Task: estimate the phonons at Γ and the response to a field (r²SCAN) result for Ga4GeSb2Se in I-42m.
Answer: total (electronic + ionic) dielectric constant passed to AMSET 17.7 and ħω_po 24 meV

Task: estimate the phonons at Γ and the response to a field (r²SCAN) result for Cu₂InAlSe₃S in P1.
Answer: total (electronic + ionic) dielectric constant passed to AMSET 10.5 and ħω_po 30 meV

Q: What does phonons at Γ and the response to a field (r²SCAN+rVV10) give for HfSe₂ in P3̄m1?
A: The total (electronic + ionic) dielectric constant passed to AMSET is 31.3 and the ħω_po is 26 meV.

Task: estimate the phonons at Γ and the response to a field (r²SCAN) result for MgGa₂N₂ in R3̄m.
Answer: total (electronic + ionic) dielectric constant passed to AMSET 15.0 and ħω_po 78 meV

Q: What does phonons at Γ and the response to a field (r²SCAN+rVV10) give for pyrite-type MgSe₂ (temperature: 600, bands: hse06, carriers: holes, doping: 19)?
A: The total (electronic + ionic) dielectric constant passed to AMSET is 9.9 and the ħω_po is 37 meV.

Q: What does phonons at Γ and the response to a field (r²SCAN+rVV10) give for Zn3BeS4 in R3m?
A: The total (electronic + ionic) dielectric constant passed to AMSET is 8.2 and the ħω_po is 48 meV.

Q: What does phonons at Γ and the response to a field (r²SCAN) give for CdZn4Te5 in P3m1?
A: The total (electronic + ionic) dielectric constant passed to AMSET is 10.3 and the ħω_po is 24 meV.

Task: estimate the phonons at Γ and the response to a field (r²SCAN) result for pseudowollastonite-type SrGeO3 in C2/c.
Answer: total (electronic + ionic) dielectric constant passed to AMSET 8.0 and ħω_po 47 meV

Task: estimate the phonons at Γ and the response to a field (r²SCAN+D4) result for Bi₂Se₂S in R3̄m.
Answer: total (electronic + ionic) dielectric constant passed to AMSET 56.0 and ħω_po 25 meV

Task: estimate the phonons at Γ and the response to a field (r²SCAN) result for wurtz-stannite Li₂CdSnS₄.
Answer: total (electronic + ionic) dielectric constant passed to AMSET 7.5 and ħω_po 37 meV

Q: What does phonons at Γ and the response to a field (r²SCAN) give for AgZn₂BO₄ in I4̄2m?
A: The total (electronic + ionic) dielectric constant passed to AMSET is 10.3 and the ħω_po is 62 meV.

Task: estimate the phonons at Γ and the response to a field (r²SCAN) result for Zn₂PbSiAs₄ in I4̄.
Answer: total (electronic + ionic) dielectric constant passed to AMSET 18.9 and ħω_po 22 meV

Q: What does phonons at Γ and the response to a field (r²SCAN+rVV10) give for LiMg₂InTe₄ in I4̄2m?
A: The total (electronic + ionic) dielectric constant passed to AMSET is 8.0 and the ħω_po is 28 meV.

Task: estimate the phonons at Γ and the response to a field (r²SCAN+rVV10) result for Tl3TaSe4 in I-43m.
Answer: total (electronic + ionic) dielectric constant passed to AMSET 17.6 and ħω_po 13 meV

Q: What does phonons at Γ and the response to a field (r²SCAN+rVV10) give for AuGaTeSe in Cc?
A: The total (electronic + ionic) dielectric constant passed to AMSET is 11.6 and the ħω_po is 22 meV.

Q: What does phonons at Γ and the response to a field (r²SCAN+rVV10) give for BiInS3 in Pnma (temperature: 600, bands: hse06, carriers: holes, doping: 19)?
A: The total (electronic + ionic) dielectric constant passed to AMSET is 28.1 and the ħω_po is 27 meV.

Task: estimate the phonons at Γ and the response to a field (r²SCAN) result for PtGeTe in P2₁3.
Answer: total (electronic + ionic) dielectric constant passed to AMSET 32.8 and ħω_po 24 meV

Q: What does phonons at Γ and the response to a field (r²SCAN) give for Ga2GeSe in I-42d?
A: The total (electronic + ionic) dielectric constant passed to AMSET is 15.8 and the ħω_po is 26 meV.

Task: estimate the phonons at Γ and the response to a field (r²SCAN) result for Mg₂PbSiP₄ in I4̄.
Answer: total (electronic + ionic) dielectric constant passed to AMSET 12.7 and ħω_po 36 meV

Task: estimate the phonons at Γ and the response to a field (r²SCAN+rVV10) result for TeSe₂ in C2.
Answer: total (electronic + ionic) dielectric constant passed to AMSET 19.8 and ħω_po 17 meV

Task: estimate the phonons at Γ and the response to a field (r²SCAN+rVV10) result for Ge₄Se₃S in P1̄.
Answer: total (electronic + ionic) dielectric constant passed to AMSET 19.0 and ħω_po 27 meV

Q: What does phonons at Γ and the response to a field (r²SCAN+rVV10) give for orthorhombic ZnSnN2 in Pna21 (temperature: 600, carriers: holes, doping: 19)?
A: The total (electronic + ionic) dielectric constant passed to AMSET is 12.4 and the ħω_po is 74 meV.

Task: estimate the phonons at Γ and the response to a field (r²SCAN+rVV10) result for InSiTe₃ in P3̄1m.
Answer: total (electronic + ionic) dielectric constant passed to AMSET 17.3 and ħω_po 17 meV

Q: What does phonons at Γ and the response to a field (r²SCAN) give for Zn₅TeSe₄ in I4̄m2?
A: The total (electronic + ionic) dielectric constant passed to AMSET is 9.8 and the ħω_po is 30 meV.

Q: What does phonons at Γ and the response to a field (r²SCAN+rVV10) give for AgMg₂InTe₄ in I4̄2m?
A: The total (electronic + ionic) dielectric constant passed to AMSET is 8.9 and the ħω_po is 25 meV.

Task: estimate the phonons at Γ and the response to a field (r²SCAN) result for SrIn₂N₂ in R3̄m.
Answer: total (electronic + ionic) dielectric constant passed to AMSET 17.8 and ħω_po 60 meV

Q: What does phonons at Γ and the response to a field (r²SCAN+rVV10) give for Cs₂CdSnTe₄ in I4̄2m?
A: The total (electronic + ionic) dielectric constant passed to AMSET is 8.9 and the ħω_po is 15 meV.

Q: What does phonons at Γ and the response to a field (r²SCAN) give for BaIn₂Sb₄ in Pnma (temperature: 900, bands: hse06, carriers: holes, doping: 19)?
A: The total (electronic + ionic) dielectric constant passed to AMSET is 34.3 and the ħω_po is 14 meV.

Task: estimate the phonons at Γ and the response to a field (r²SCAN) result for wurtz-stannite Ag₂CdSnS₄.
Answer: total (electronic + ionic) dielectric constant passed to AMSET 9.5 and ħω_po 29 meV

Task: estimate the phonons at Γ and the response to a field (r²SCAN) result for HfSnO₄ in Cmmm.
Answer: total (electronic + ionic) dielectric constant passed to AMSET 16.4 and ħω_po 73 meV

Task: estimate the phonons at Γ and the response to a field (r²SCAN+rVV10) result for Bi₂TeS₂ in R3̄m.
Answer: total (electronic + ionic) dielectric constant passed to AMSET 79.2 and ħω_po 23 meV

Q: What does phonons at Γ and the response to a field (r²SCAN+rVV10) give for Bi₂Se₃ in Pnma?
A: The total (electronic + ionic) dielectric constant passed to AMSET is 67.4 and the ħω_po is 18 meV.